DFT results

thermal ALD of TiSi2 on Si-terminated C54-TiSi2(111) from Ti(CH3CH(CH3)O)4, then Si3H8, doses: 10 Pa for 2 s then 100 Pa for 10 s, with 5 s purges by a mean-field microkinetic model on rev-vdW-DF2 (worse than guessing on published processes) (remark: this model missed its lab check; the model has no sink for the precursor's carbon, so any that stays limits growth; saturation is unsure, as dense layers rebuild the surface; no growth of TiSi2, with solid SiC favoured; that may be false, as this functional puts deposition too far uphill) => net Si growth per cycle (200 °C) 0.00 atoms/nm², net Ti growth per cycle (200 °C) 0.00 atoms/nm², net Si growth per cycle (300 °C) 0.00 atoms/nm², net Ti growth per cycle (300 °C) 0.00 atoms/nm², net Si growth per cycle (400 °C) 0.00 atoms/nm², net Ti growth per cycle (400 °C) 0.00 atoms/nm²
thermal ALD of TaSi2 on Si-terminated TaSi2(10-12) from Ta((CH3)3CN)(N(CH3)2)3, then Si2Cl6, then H2, doses: 10 Pa for 2 s then 100 Pa for 10 s then 100 Pa for 10 s, with 5 s purges by a mean-field microkinetic model on rev-vdW-DF2 (worse than guessing on published processes) (remark: this model missed its lab check; growth from the precursor alone may be false; the model has no sink for the precursor's carbon, so any that stays limits growth; some by-products' volatility is assumed; saturation is unsure, as dense layers rebuild the surface; no growth of TaSi2, with solid Si3N4 favoured; that may be false, as this functional puts deposition too far uphill; not yet steady) => net Si growth per cycle (300 °C) 0.016 atoms/nm², net Ta growth per cycle (300 °C) 0.0079 atoms/nm², net Si growth per cycle (400 °C) 0.041 atoms/nm², net Ta growth per cycle (400 °C) 0.020 atoms/nm²